First-principles data

## Hf6ON2 (No. 162), (10-10) slab
r²SCAN results
surface energy per unit area: 2.05 J/m²

## Al8W5 (No. 87)
r²SCAN results
average volume per atom: 15.3 Å³/atom

## CsSi25As3 (P3m1)
r²SCAN results
E_form: 0.00 eV atom⁻¹

## KBiO5S (No. 2)
HSE06 results
calculated band-gap energy: 4.95 eV

## In2Y6N (No. 225)
r²SCAN+rVV10 results
total magnetic moment per atom: 0.00 μB per atom

## Hf2CsSb2O (No. 123)
r²SCAN results
average volume per atom: 28.4 Å³/atom

## Mn2MgCu2O6 (No. 12)
r²SCAN+U results
largest atomic magnetic moment: 2.72 μB
saturation magnetic polarisation Js: 0.55 T
energy gain of the FM state over the most stable alternative spin configuration: 1 meV per magnetic atom

## Sn8MnBa9Ge9 (No. 160)
r²SCAN results
average volume per atom: 31.8 Å³/atom

## TiCdLi2O4 (No. 121)
r²SCAN results
E_form: -2.42 eV atom⁻¹

## PdScSi (No. 62), (112) slab
r²SCAN results
workfunction: 4.04 eV

## AgReTe4 (P21/c)
r²SCAN+rVV10 results
shear modulus: 42 GPa
modulus of elasticity: 108 GPa

## Hg2Zr3N2 (No. 166), (0001) slab
r²SCAN results
remark: on (0001), nearest to Hg
r2SCAN activation energy for H2O dissociation from the gas phase: 1.14 eV
activation barrier Ea for H2O(ads) dissociation calculated with the r2SCAN functional: 1.39 eV
DFT-r2SCAN transition-state energy for bond cleavage in H2O: 1.14 eV

## ScAuS2 (No. 166)
r²SCAN results
calculated band-gap energy: 1.42 eV

## Ti3O (No. 182)
r²SCAN results
Wulff-shape surface energy Σγ_hkl A_hkl/ΣA_hkl: 2.12 J/m²
flatness of the Wulff construction: 1
elongation ratio of the Wulff shape: 1.11
Wulff crystal sphericity: 0.95
5 nm particle formation energy: -1.288 eV atom⁻¹

## GaNaGeO4 (No. 146)
HSE06 results
calculated band-gap energy: 5.07 eV

## Pa3CsO2N4 (No. 164), (0001) slab
r²SCAN+rVV10 results
remark: may be polar
surface energy per unit area: 1.11 J/m²

## Co3RuAl4 (R-3m)
r²SCAN results
shear modulus: 138 GPa
modulus of elasticity: 337 GPa

## Ra2Zr6N9 (P-31m)
r²SCAN results
total magnetic moment per atom: 0.00 μB per atom

## Ge34Sb5 (No. 2), (001) slab
RPBE results
remark: relaxed again to a volume 9% larger than its try's
hydrogen adsorption energy calculated with the RPBE functional: -0.11 eV
ΔE_OH* (RPBE): -0.14 eV
RPBE adsorption energy of H relative to that of OH: 0.04 eV

## ScNa3Cl6 (No. 12), spin-paired calculation
r²SCAN+rVV10 results
E_form: -2.27 eV atom⁻¹

## tantalum ditelluride (TaTe2) (No. 2)
r²SCAN+D4 results
compression modulus: 29 GPa

## Co3MnWTiGe3 (No. 31)
r²SCAN results
remark: the magnetic order is undecided
largest atomic magnetic moment: 3.19 μB
saturation magnetic polarisation Js: 0.18 T
magnitude of the spin polarization at the Fermi level: 37 %
energy gain of the FM state over the most stable alternative spin configuration: 0.0 meV per magnetic atom

## AlLaCaO4 (No. 107)
G0W0 with spin-orbit coupling results
calculated band-gap energy: 5.46 eV

## Ir2BaP4 (No. 139), (321) slab
r²SCAN results
surface energy per unit area: 0.71 J/m²

## Ti5Si4 (No. 62)
r²SCAN results
ρ_calc: 4.30 g/cm3
energy relative to the most stable decomposition products: -17 meV atom⁻¹
cohesive energy: 5.49 eV atom⁻¹
density of states at the Fermi level: 0.52 per eV per atom
experiment: Ti5Si4 (tetragonal, P41212): density = 4.25 g/cm³

## half-Heusler RuZrTe
r²SCAN+rVV10 results
shear modulus: 68 GPa
modulus of elasticity: 179 GPa

## Cu3YO6 (No. 12)
r²SCAN+U+rVV10 results
compression modulus: 129 GPa

## calcium silicon nitride (CaSiN2) (No. 122), neutral missing N atom (V_N)
r²SCAN results
M_tot(with vacancy) − M_tot(pristine): 1 μB

## SrCuZnGaSe2S2 (P31), P on S's site
the study of a defect (r²SCAN, against HSE06's band edges) results
formation energy of the defect with the Fermi level at mid-gap, under growth conditions that favour it: 1.00 eV

## CuNiGe2 (No. 51)
r²SCAN results
shear modulus: 45 GPa
modulus of elasticity: 120 GPa

## Y4Ir2N (Fd-3m), interstitial He
r²SCAN results
remark: in a cell of 28 atoms
binding energy Eb of one inserted He atom: -1.60 eV
excess volume of the cell with one added He atom over the pristine cell: 2.8 Å³

## AlOs4Hf2Sb (No. 123)
r²SCAN results
E_form: -0.45 eV atom⁻¹